First-principles data

Al5 Fe3 O12 (space group C2/m, No. 12); r2SCAN+U; energy offset ΔE to the next same-spin valence band: 0.00 eV